cubic double perovskite Ba$_2$CaMoO$_6$ | SCAN (remark: doubtful) | hole mass (harmonic mean over directions) 1.862 m_e
GeBi$_2$Te$_4$, freestanding sheet | PW91 | hole mass (harmonic mean over directions) 0.530 m_e
KYS$_2$ (#166), under uniaxial strain of +0.5% in the [11$\bar{2}$0] direction | LAK | hole mass (harmonic mean over directions) 0.642 m_e
Sn$_2$SSe$_3$ (#164), -1% (0001) biaxial strain | PBE+D3 | hole mass (harmonic mean over directions) 0.552 m_e | energy relative to the unstrained cell 1.911 meV/atom | mean in-plane stress, positive in tension -1.195 GPa